DFT results

HgZn5S4Te2 [R3], +4.5% shear strain between [11-20] and [0001] / Stillinger-Weber (force field) (remark: without LO-TO splitting) / highest phonon wavenumber at q = 0 (without LO–TO splitting): 433 cm⁻¹
Au₄AgIn [C2/m], -0.8% uniaxial strain parallel to [001] / GGA-PBEsol / calculated bandgap: 0.0 eV